First-principles data

## La<sub>2</sub>Fe<sub>3</sub>MoC<sub>4</sub> (space group C222)
DFT-LDA results
remark: doubtful: it includes the strain energy of another functional's geometry
energy of mixing ΔE<sub>mix</sub> (reference states: LaFe<sub>2</sub>C<sub>2</sub> and LaMo<sub>2</sub>C<sub>2</sub>, both in space group I4/mmm): 68.84 meV per atom